Computed values

Calculations on the C_2O≡Si• center near the SiO2/3C-SiC(001) interface (0.7 Å into the 3C-SiC from interface 1) with HSE06 (remark: one site in one model; this method failed its lab check) yield a transition level above valence band of 3C-SiC (+1/0) of 1.45 eV.